According to rev-vdW-DF2//r2SCAN+rVV10, the reaction [C6H6N]* + TiI4 → I* + [C6H6N]TiI3* at a full inhibitor layer of aniline (bound by aniline → C6H6N* + ½ H2; 4.5 per nm²), less one molecule per cell, on TiN (100), bare (A = 1.78 nm² per cell) (remark: not checked against measurements; its electronic state is in doubt) has an ETS − EIS, with the adsorbed state as initial state (IS) of 0.95 eV.
At the transition-state theory on r2SCAN+rVV10 level, H2 adsorbed on methylated amorphous SiO2 (a model of SiOCH), with 2.8 Si-CH3 and 1.4 OH per nm², carrying the product of O-H* + Ru(EtCp)(NC4H4) → O-Ru(EtCp)* + pyrrole (10 Pa gas pressure, 1.45 nm² cell) (remark: not checked against measurements; one patch of a glass that a learned potential made; the reference surface relaxed to a lower form; the slab may have a lower form) shows a log10 of the equilibrium fractional coverage of the molecular (non-dissociated) precursor state at 250 °C, ignoring its reactions of -5.3.
At the transition-state theory on optB88-vdW//r2SCAN+rVV10 level, the reaction [C6H5N]H* + LaCp3 → [C6H5N]La(C5H5)2* + CpH (LaCp3 = tris(cyclopentadienyl)lanthanum) at a full inhibitor layer of aniline (bound by aniline + OH* → C6H6N* + H2O; 4.2 per nm²), less one molecule per cell, on amorphous HfO2 with 6.7 OH per nm² (1.19 nm² cell, gas at 10 Pa) (remark: not checked against measurements; one patch of a glass that a learned potential made; with estimated vibrations) shows an Arrhenius activation energy for reaction from the adsorbed state (250 °C) of 1.83 eV, a log10[k(250 °C)/s⁻¹] for the adsorbed precursor state reacting of -4.5, a log10 of the back-reaction rate constant in s⁻¹ at 250 °C of 9.6 and a log10 of the fraction of impinging molecules that react at 250 °C of -11.8.
At the rev-vdW-DF2//r2SCAN+rVV10 level, tris(acetylacetonato)ruthenium adsorbed on a full inhibitor layer of bis(dimethylamino)dimethylsilane (bound by SiMe2(NMe2)2 → SiC6H17N2* + ½ H2; 1.9 per nm²) on Ru (0001), bare (A = 1.57 nm² per cell) (remark: not checked against measurements) shows an adsorption energy of the intact molecule, negative when bound of -0.95 eV.
According to transition-state theory on optB88-vdW//r2SCAN+rVV10, the reaction C2H5S* + H2 → EtSH + H* at a full inhibitor layer of ethanethiol (bound by EtSH → C2H5S* + ½ H2; 6.1 per nm²) on W (110), bare (10 Pa gas pressure, 1.48 nm² cell) (remark: r2SCAN+rVV10 missed its lab check on layers' densities and losses; a higher saddle may lie on the way; an unconfirmed saddle; the loss may only thin the layer; the saddle covers only an earlier part of the step) has a log10 of the site-normalized net reaction rate in s⁻¹ at 150 °C, with competing channels neglected of -12.0, a log10 of the site-normalized net reaction rate in s⁻¹ at 250 °C, with competing channels neglected of -8.4, a log10 of the site-normalized net reaction rate in s⁻¹ at 350 °C, with competing channels neglected of -6.0 and a log10 of the site-normalized net reaction rate in s⁻¹ at 450 °C, with competing channels neglected of -4.2.
According to transition-state theory on rev-vdW-DF2//r2SCAN+rVV10, the reaction [C2H2N3]* + Ru(tmm)(CO)3 → [C2H2N3]Ru(tmm)(CO)2* + CO (Ru(tmm)(CO)3 = tricarbonyl(trimethylenemethane)ruthenium) at a full inhibitor layer of 1,2,4-triazole (bound by triazole → C2H2N3* + ½ H2; 5.4 per nm²) on bare Cu(111) (1.48 nm² cell, gas at 10 Pa) (remark: not checked against measurements; an unconfirmed saddle; with estimated vibrations) has a log10 of the site-normalized net reaction rate in s⁻¹ at 150 °C, with competing channels neglected of -11.9, a log10 of the site-normalized net reaction rate in s⁻¹ at 250 °C, with competing channels neglected of -9.8 and a log10 of the site-normalized net reaction rate in s⁻¹ at 350 °C, with competing channels neglected of -8.4.